Calculated properties

crystal, symmetry, method, computed Eg [eV]
SnPb₂F₆, "Cm, monoclinic", an optimally tuned hybrid with spin-orbit coupling, 5.49